Simulation summary

A neutral copper antisite on the nickel site (Cu(Ni)) in L21 Ni2CuSb (periodic cell with 32 atoms) was studied in vdW-DF3-opt1, where its electronic DOS in a window of about ±0.4 eV centered on the Fermi energy equals 0.500 states/eV per atom.
Sr3Au2Al7 [R-3m] was studied in optB88-vdW, where its electronic DOS in a window of about ±0.4 eV centered on the Fermi energy equals 0.405 states/eV per atom.
Zr4CoPt [I422] was studied in PET-OMat-S (machine-learned potential), where its single-crystal elastic constant C44 equals 28.57 GPa, its ν_VRH equals 0.430, its longitudinal sound speed in the polycrystalline material equals 4.114 km/s, its speed of sound (shear waves, polycrystal) equals 1.443 km/s and its θ_D^el equals 181.5 K.
The (010) surface of CdZn3Te4 [Cm] (10.9 Å film) was studied in r2SCAN+D4, where its VBM depth below vacuum equals 5.45 eV.
The (001) facet of TaPd3 [Pmmn] (slab thickness = 14.5 Å) was studied in DFT-PBEsol, where its electronic DOS in a window of about ±0.2 eV centered on the Fermi energy equals 0.540 states/eV per atom.
Within DFT-PBEsol, a neutral copper antisite on the indium site (Cu(In)) in AgCu3In [P-1] (vs. pure elements, 30 atoms/cell) is found to have a formation energy E_f of 0.39 eV.
Within DFT (r2SCAN), the (010) surface of OsBiSe [P21/c] (6.4 Å film) is found to have an E_surf of 0.94 J/m^2.
Within PET-MAD-S 1.6 (machine-learned potential), In6NP3As2 [Cm] is found to have a ΔE_f of -0.24 eV per atom.
A (110)-oriented slab of Zr2AsN (thickness ≈ 8 Å, indexed as {100} in the underlying cubic cell) was studied in DFT (r2SCAN), where its work function φ equals 3.44 eV.
Within DFT (r2SCAN), a (110)-oriented slab of NbPt4Pd2 (roughly 11 angstroms thick, using the ordered phase's crystallographic axes) is found to have an electronic DOS in a window of about ±0.2 eV centered on the Fermi energy of 0.658 states/eV per atom.
Within vdW-DF-cx, a neutral tellurium antisite on the niobium site (Te(Nb)) in 2H-niobium ditelluride (periodic cell with 24 atoms) is found to have an electronic DOS in a window of about ±0.4 eV centered on the Fermi energy of 0.647 states/eV per atom.
Mo substituting for Al (6-fold site) in Ca2Al2O5 [Ima2] (1 in 8) was studied in HSE03, where its calculated largest eigenvalue gap in the neighborhood of the Fermi level equals 2.635 eV, its calculated energy of the lowest unoccupied state relative to the highest occupied state equals 2.635 eV, its total spin moment per cell equals 3 μB and its maximum local spin moment equals 1.806 μB.